Calculated properties

## bare copper (111) vs. F-terminated amorphous Al2O3 (7.2 F per nm²), initial uptake of tetrakis(tert-butoxo)hafnium with no inhibitor, precursor pressure of 10 Pa
transition-state theory on r2SCAN+rVV10 (no better than guessing on published processes) results
remark: this method missed its lab check on sticking probabilities; first steps on ideal surfaces, not a film's selectivity; one patch of a glass that a learned potential made; the limits are for a further step that takes 1 s or no time; the slab has a lower form; this approach missed its lab check on selectivity; uptake on fluorinated Al2O3 may be too high
lower bound on log10[r(Cu(111))/r(fluorinated Al2O3)] at 350 °C: -3.9
upper limit of log10 of the precursor uptake rate on Cu(111) divided by that on the fluorinated Al2O3 surface at 350 °C: -0.2